First-principles data

| compound | space group | case | theory | result |
|---|---|---|---|---|
| Bi₂RuO₆ | C2/c, No. 15 | - | r2SCAN meta-GGA | density 8.66 g/cm³; energy above competing phases 13 meV/atom; cohesive energy 4.26 eV/atom |
| HgThMoSe6 | Pc | - | r2SCAN+rVV10 | density 7.34 g/cm³; energy above competing phases 124 meV/atom; cohesive energy 4.14 eV/atom; states at Fermi level 0.20 per eV per atom |
| K₄LiFe₃Cl₁₄ | C2/m, No. 12 | - | r2SCAN+U+rVV10 | density 2.45 g/cm³; energy above competing phases 75 meV/atom |
| Na₃FeAs₂ | Ibam, No. 72 | - | r2SCAN meta-GGA | density 3.31 g/cm³; energy above competing phases 3 meV/atom; cohesive energy 2.75 eV/atom |
| ScW₂Ge | P1̄, No. 2 | - | r2SCAN meta-GGA | density 11.49 g/cm³; energy above competing phases 80 meV/atom; cohesive energy 6.33 eV/atom; states at Fermi level 0.42 per eV per atom |
| La₂Mg₃N₄ | P2₁/m, No. 11 | ISPIN = 1 | r2SCAN meta-GGA | density 4.87 g/cm³; cohesive energy 4.66 eV/atom |
| Mo₂CoSn | P3, No. 143 | - | r2SCAN meta-GGA | density 8.07 g/cm³; energy above competing phases 84 meV/atom; cohesive energy 4.73 eV/atom; states at Fermi level 0.52 per eV per atom |
| PbSn₇S₈ | R3, No. 146 | - | r2SCAN+rVV10 | density 5.08 g/cm³; energy above competing phases 52 meV/atom; cohesive energy 3.74 eV/atom |
| Sc₃Sn₄B | P1̄, No. 2 | - | r2SCAN meta-GGA | density 6.13 g/cm³; energy above competing phases 85 meV/atom; cohesive energy 4.44 eV/atom; states at Fermi level 0.59 per eV per atom |
| MgCu₂Ag | Fm3̄m, No. 225 | - | r2SCAN meta-GGA | density 7.40 g/cm³; energy above competing phases 114 meV/atom; cohesive energy 3.08 eV/atom; states at Fermi level 0.29 per eV per atom |
| LiLu₂TaO₆ | Pmn2₁, No. 31 | - | r2SCAN meta-GGA | density 8.24 g/cm³; energy above competing phases 8 meV/atom; cohesive energy 6.93 eV/atom |
| Hf₂Os₆B | Fm3̄m, No. 225 | - | r2SCAN meta-GGA | density 19.15 g/cm³; energy above competing phases 155 meV/atom; cohesive energy 7.80 eV/atom; states at Fermi level 1.25 per eV per atom |